Q: What does DFT-r2SCAN give for B2 Ru3 Th1 [P6/mmm] (NSP calculation)?
A: The shear modulus G is 110 GPa and the tensile modulus is 286 GPa.

Task: estimate the DFT-PBE result for Bi1 Cs2 Tl1 [C2/c].
Answer: volume per atom 54.1 Å^3/atom

Task: estimate the DFT-PBE result for F6 Ta1 Tl1 [R-3m].
Answer: ΔEf -2.99 eV/atom

Task: estimate the HSEsol result for Nb1 S4 [C2].
Answer: theoretical band gap Eg 1.60 eV

Task: estimate the r²SCAN+rVV10 result for CsEuI3 [Pnma].
Answer: volume per atom 47.4 Å^3/atom

Task: estimate the r²SCAN0 result for NaBeCl3 [P-1].
Answer: volume per atom 24.0 Å^3/atom

Q: What does r²SCAN+U give for Ac2 Ni1 O6 Tc1 [P4/mmm]?
A: The volume per atom is 12.8 Å^3/atom.

Q: What does DFT-PBE give for Co7 Pt1 [P-6m2]?
A: The volume per atom is 11.6 Å^3/atom.

Task: estimate the DFT-r2SCAN result for Br5 Rb1 Zr4 [P21/m].
Answer: magnetization M 0.00 Bohr magnetons per atom

Task: estimate the DFT-HSE06 result for yttrium oxytelluride [I4/mmm].
Answer: volume per atom 19.1 Å^3/atom

Q: What does DFT-r2SCAN give for Cr1 P1 Re1 Ru1 [I-4] (NSP calculation)?
A: The ΔEf is -0.24 eV/atom.

Q: What does DFT-r2SCAN give for As1 Cl1 Eu2 Pt1 [R3m]?
A: The maximum magnetic moment on an individual atom is 6.86 μ_B, the spontaneous magnetization is 1.32 T, the magnitude of the spin polarisation of the Fermi-level density of states is 74 % and the E(lowest non-FM order) − E(FM) is 8 meV per magnetic atom.